DFT results

According to r2SCAN on r2SCAN+rVV10 geometries, the reaction Si-N + CH3OH → Si-OCH3 + H-N of one molecule with one Si-N bond in hydrogenated amorphous silicon carbonitride (SiCN:H) with 39% H (modelled as Si36N22C28H54) (at one 1.79 Å bond picked for a low product, with the attacked Si bonded to 4 N, and the leaving N to 3 Si at angles of 112° and 127° to the bond) (remark: not checked against measurements; the glass is a bond-switching model) has an energy of the pre-reaction complex relative to the gas-phase molecule and the bare glass of -0.21 eV.
According to r2SCAN+rVV10, the reaction Si-N + CH3OH → Si-OCH3 + H-N of one molecule with one Si-N bond in SiN:H (amorphous, H content 20 at.%, model Si44N62H26) (one typical site: 1.76 Å bond, attacked Si with 4 N neighbors, leaving N with 1 H and 2 Si neighbors, angles to the bond 103° and 121°) (remark: not checked against measurements; the glass is a bond-switching model; other bonds change too) has an energy of the pre-reaction complex relative to the gas-phase molecule and the bare glass of 0.81 eV.
At the rev-vdW-DF2 on r2SCAN+rVV10 geometries level, the reaction Sr-O + H2O → Sr-OH + H-O of one molecule with one Sr-O bond in amorphous SrTiO3 (at one 2.65 Å bond picked as typical, with the attacked Sr bonded to 7 O, and the leaving O to 1 Ti and 3 Sr at angles of 101°, 116° and 125° to the bond) (remark: not checked against measurements; a learned potential made the glass; other bonds change too; the search is unsure in glasses with a metal) shows an energy of the pre-reaction complex relative to the gas-phase molecule and the bare glass of 0.27 eV.
At the r2SCAN+rVV10 level, the reaction Si-OH + NH3 → Si-NH2 + H2O of one molecule with one Si-OH bond in a-SiO2 with OH:Si = 1:6 (Si36O75H6 cell) (single site chosen for low TS energy, bond length: 1.61 Å, attacked Si coordination: 4 O, leaving O coordination: 1 H + 1 Si, bond angle at that O: 125°) (remark: not checked against measurements; the glass is a bond-switching model; other bonds change too) shows an energy of the pre-reaction complex relative to the gas-phase molecule and the bare glass of -0.32 eV.
According to PBE0-D3(BJ) on r2SCAN+rVV10 geometries, the reaction Si-CH3 + NH3 → Si-NH2 + CH4 of one molecule with one Si-CH3 bond in OSG (SiCOH) with one methyl group per Si atom (modeled as Si22C22O33H66) (at a typical Si–C linkage of 1.85 Å, target Si bonded to 3 O and 1 C, leaving C to 3 H and 1 Si, with Si–C–X angles of 110°, 111° and 112°) (remark: not checked against measurements; the glass is a bond-switching model) has an energy of the pre-reaction complex relative to the gas-phase molecule and the bare glass of 0.14 eV.
At the PBE0-D3(BJ) on r2SCAN+rVV10 geometries level, the reaction Mg-O + HF → Mg-F + H-O of one molecule with one Mg-O bond in MgSiO3 glass (at one 3.05 Å bond picked as typical, with the attacked Mg bonded to 5 O, and the leaving O to 2 Si at angles of 77° and 149° to the bond) (remark: not checked against measurements; a learned potential made the glass; other bonds change too; the search is unsure in glasses with a metal; counted from a lower form of the glass) shows an energy of the pre-reaction complex relative to the gas-phase molecule and the bare glass of -0.53 eV.
At the rev-vdW-DF2 on r2SCAN+rVV10 geometries level, the reaction Si-O + H2O → Si-OH + H-O of one molecule with one Si-O bond in amorphous silicon oxycarbide with 9% C and no H (modelled as Si42C10O64) (at one 1.68 Å bond picked for a low transition state and for a low product, with the attacked Si bonded to 3 O and 1 C, and the leaving O to 2 Si at an angle of 125° to the bond) (remark: not checked against measurements; the glass is a bond-switching model) shows an energy of the pre-reaction complex relative to the gas-phase molecule and the bare glass of -0.50 eV.
At the r2SCAN+rVV10 level, the reaction Si-H + NH3 → Si-NH2 + H2 of one molecule with one Si-H bond in hydrogenated amorphous SiCN with 21 atomic percent hydrogen (simulated as Si46N32C26H28) (one typical bond, r(Si–H) = 1.49 Å, CN(attacked Si) = 1 H + 1 N + 2 C, CN(leaving H) = 1 Si) (remark: not checked against measurements; the glass is a bond-switching model; other bonds change too; this glass's gap and easiest reactions may be those of defects) shows an energy of the pre-reaction complex relative to the gas-phase molecule and the bare glass of 0.20 eV.
At the rev-vdW-DF2 on r2SCAN+rVV10 geometries level, the reaction Si-O + HBr → Si-Br + H-O of one molecule with one Si-O bond in phosphosilicate glass with one P to eight Si (modelled as Si32P4O74) (at one 1.63 Å bond picked for a low product, with the attacked Si bonded to 4 O, and the leaving O to 2 Si at an angle of 137° to the bond) (remark: not checked against measurements; the glass is a bond-switching model) shows an energy of the pre-reaction complex relative to the gas-phase molecule and the bare glass of -0.41 eV.
At the r2SCAN+rVV10 level, the reaction Si-F + NH3 → Si-NH2 + HF of one molecule with one Si-F bond in fluorinated silicate glass (SiOF) containing 7 at.% F (Si36F8O68 cell) (at one 1.58 Å bond picked for a low transition state, with the attacked Si bonded to F at 1.58, O at 1.60, O at 1.61 and O at 1.62 Å, and the leaving F to Si at 1.58 Å, the 2nd of 2 such) (remark: not checked against measurements; the glass is a bond-switching model) shows an energy of the pre-reaction complex relative to the gas-phase molecule and the bare glass of -0.53 eV.
According to rev-vdW-DF2 on r2SCAN+rVV10 geometries, the reaction Si-CH3 + H2O → Si-OH + CH4 of one molecule with one Si-CH3 bond in Si27C18O45H54 model of organosilicate glass (SiCOH) with a methyl-to-silicon ratio of 2:3 (at a typical Si–C linkage of 1.84 Å, target Si bonded to 3 O and 1 C, leaving C to 3 H and 1 Si, with Si–C–X angles of 109°, 110° and 113°) (remark: not checked against measurements; the glass is a bond-switching model) has an energy of the pre-reaction complex relative to the gas-phase molecule and the bare glass of -0.30 eV.
According to PBE0-D3(BJ) on r2SCAN+rVV10 geometries, the reaction Si-N + H2 → Si-H + H-N of one molecule with one Si-N bond in H-containing amorphous SiOCN (11 at.% H, simulated as Si40O40N18C10H14) (single representative site, bond length 1.73 Å, nearest neighbors 2 O, 1 N and 1 C for the attacked Si and 3 Si for the leaving N, Si–N–Si angles of 116° and 118° with the breaking bond) (remark: not checked against measurements; the glass is a bond-switching model) has an energy of the pre-reaction complex relative to the gas-phase molecule and the bare glass of -0.17 eV.